DFT results

- La$_{2}$CoGaO$_{6}$ [R$\bar{3}$, #148]: r2SCAN+U mean on site force constant (La) 185 N/m, mean on site force constant (Co) 446 N/m, mean on site force constant (Ga) 279 N/m, mean on site force constant (O) 184 N/m
- SrZrWO6 [P-31c]: DFT (r2SCAN) mean on site force constant (Sr) 90 N/m, mean on site force constant (Zr) 363 N/m, mean on site force constant (W) 616 N/m, mean on site force constant (O) 223 N/m
- CsBrF$_{4}$ [Immm, #71]: DFT (r2SCAN) mean on site force constant (Cs) 30 N/m, mean on site force constant (Br) 364 N/m, mean on site force constant (F) 89 N/m
- Bi$_{3}$SbS$_{6}$ [P2$_{1}$/m, #11]: r2SCAN+rVV10 mean on site force constant (Bi) 101 N/m, mean on site force constant (Sb) 95 N/m, mean on site force constant (S) 84 N/m
- Sr2EuRuO6 [P21/c]: DFT (r2SCAN) mean on site force constant (Sr) 97 N/m, mean on site force constant (Eu) 242 N/m, mean on site force constant (Ru) 529 N/m, mean on site force constant (O) 158 N/m
- KHo$_{2}$CuSe$_{4}$ [Cmcm, #63]: r2SCAN+rVV10 mean on site force constant (K) 40 N/m, mean on site force constant (Ho) 118 N/m, mean on site force constant (Cu) 63 N/m, mean on site force constant (Se) 108 N/m
- Ga$_{2}$Al$_{4}$O$_{9}$ [P$\bar{3}$c1, #165]: DFT (r2SCAN) mean on site force constant (Ga) 312 N/m, mean on site force constant (Al) 327 N/m, mean on site force constant (O) 283 N/m
- BaMoO$_{3}$(SeO$_{3}$) [P2$_{1}$/c, #14]: DFT (r2SCAN) mean on site force constant (Ba) 68 N/m, mean on site force constant (Mo) 798 N/m, mean on site force constant (Se) 543 N/m, mean on site force constant (O) 241 N/m
- LaAu$_{2}$(SO$_{4}$)$_{4}$ [C2/m, #12]: DFT (r2SCAN) mean on site force constant (La) 158 N/m, mean on site force constant (Au) 346 N/m, mean on site force constant (S) 1180 N/m, mean on site force constant (O) 364 N/m
- Ca2ZrTiO6 [P21/c]: DFT (r2SCAN) mean on site force constant (Ca) 119 N/m, mean on site force constant (Zr) 362 N/m, mean on site force constant (Ti) 310 N/m, mean on site force constant (O) 179 N/m
- Heusler Cu$_{2}$ZrAl [Fm$\bar{3}$m, #225]: DFT (r2SCAN) mean on site force constant (Cu) 74 N/m, mean on site force constant (Zr) 187 N/m, mean on site force constant (Al) 111 N/m
- TiPtSi [Pnma, #62]: DFT (r2SCAN) mean on site force constant (Ti) 149 N/m, mean on site force constant (Pt) 207 N/m, mean on site force constant (Si) 214 N/m
- VO$_{2}$ [Pbca, #61]: r2SCAN+U mean on site force constant (V) 368 N/m, mean on site force constant (O) 220 N/m
- zinc-blende CdS: DFT (r2SCAN) mean on site force constant (Cd) 94 N/m, mean on site force constant (S) 124 N/m
- PtInF6 [P-1]: DFT (r2SCAN) mean on site force constant (Pt) 519 N/m, mean on site force constant (In) 318 N/m, mean on site force constant (F) 132 N/m
- Re$_{3}$P$_{4}$ [C2/m, #12]: DFT (r2SCAN) mean on site force constant (Re) 325 N/m, mean on site force constant (P) 214 N/m